## Y2MgRu5Si2 in P4/mbm
r2SCAN meta-GGA results
real part of the dielectric constant at a wavelength of 633 nm: 5.2
ε2 at 633 nm: 14